Calculated properties

Compound & Symmetry & Case & experiment & Theory & Calculated minimum vertical band gap [eV] \\
\hline
Ba4SbTe2I & I4/mmm, No. 139 & - & - & PBE0+SOC & 1.721 \\
ZrPtO4 & I4_1md, No. 109 & - & - & HSE06 & 2.768 \\
wurtzite beryllia & - & uniaxial [0001] strain of -2.25% & unstrained BeO (P63mc): band gap = 10.5 eV (300 K, average over anisotropy) & TASK & 9.971 \\
CsRhSe2 & R-3m & - & - & HSE06 & 1.779 \\
CaSnF6 & P312, No. 149 & pressure: 4 GPa & - & GW (G0W0 from PBE) & 9.825 \\
KTaAs2 & I-42d, No. 122 & - & - & GW (G0W0 from HSE06) & 1.267 \\
AlB2N3 & Cm, No. 8 & pressure: 16 GPa & - & rev-vdW-DF2 & 3.193 \\
Ga3PAsSb & Cm, No. 8 & - & - & evGW0@r²SCAN & 1.441 \\